Compound & Symmetry & System & Theory & net magnetic moment μ [μ_B/atom] \\
\hline
Tl2RuCl2Br4 (001) & C2/m & thickness t = 11.6 Å & PBEsol & 0.22 \\